{"compound": "Sr₂RhPtZn₆", "space_group": "No. 225", "method": "r2SCAN", "volume per atom [Å³ per atom]": 22.2}
{"compound": "Cs₂Cu₂HfTe₄", "space_group": "No. 21", "method": "r²SCAN+rVV10", "volume per atom [Å³ per atom]": 32.9}
{"compound": "Cs₄KZn₃F₁₂", "space_group": "No. 229", "method": "r2SCAN", "volume per atom [Å³ per atom]": 16.6}
{"compound": "SrLa₃Co", "space_group": "No. 65", "method": "r2SCAN", "volume per atom [Å³ per atom]": 36.8}